A Ga atom (neighbours O at 1.84, 1.85 and 1.87 Å; nearest metal Zn at 2.69 Å; 1.87 Å from the defect) with the most spin in its sphere at an O vacancy holding one H (charge 0; as H on metal; the missing O was bonded to 2 Ga and 1 Zn; nearest metals Zn at 1.7 Å, Ga at 1.9 Å, Ga at 1.9 Å, Ga at 3.1 Å and Zn at 3.3 Å) in amorphous indium gallium zinc oxide with an atomic ratio of In:Ga:Zn = 1:2:1 was studied in HSE06 on r2SCAN geometries (remark: not checked against measurements; a learned potential made the glass; it may ionize in a larger cell; this method's Ga and In couplings were 30 to 70% too small in two measured radicals; the isotropic part lacks core polarization; this form is never the stable one in HSE06), where its ⁶⁹Ga isotropic HFC constant equals 2217 MHz, its smallest-magnitude principal value of the ⁶⁹Ga hyperfine tensor equals 2154 MHz, its intermediate-magnitude principal component of the gallium-69 hyperfine interaction equals 2154 MHz and its principal ⁶⁹Ga HFCC (largest in magnitude) equals 2342 MHz. A Ga atom (neighbours O at 1.83, 1.85 and 1.85 Å; nearest metal Ga at 2.81 Å; 3.41 Å from the defect) with the most spin in its sphere at an O vacancy holding one H (charge 0; as H on metal; the missing O was bonded to 2 Ga and 1 Zn; nearest metals Ga at 1.6 Å, Zn at 1.8 Å, Ga at 3.0 Å, Zn at 3.3 Å and Ga at 3.4 Å) in amorphous GaZnO_x (Ga/Zn = 2/1) was studied in DFT-r2SCAN (remark: not checked against measurements; a learned potential made the glass; this method's Ga and In couplings were 30 to 70% too small in two measured radicals; the isotropic part lacks core polarization; this form is never the stable one in HSE06), where its ⁶⁹Ga isotropic HFC constant equals 1408 MHz, its smallest-magnitude principal value of the ⁶⁹Ga hyperfine tensor equals 1344 MHz, its intermediate-magnitude principal component of the gallium-69 hyperfine interaction equals 1348 MHz and its principal ⁶⁹Ga HFCC (largest in magnitude) equals 1532 MHz.